First-principles data

AgBO2 in I-42d, holes by HSE06 + SOC → highest power factor normalised by the relaxation time at room temperature 23 ×10¹⁰ W/(m K² s), highest power factor normalised by the relaxation time at 600 K 45 ×10¹⁰ W/(m K² s), highest power factor normalised by the relaxation time at 900 K 49 ×10¹⁰ W/(m K² s)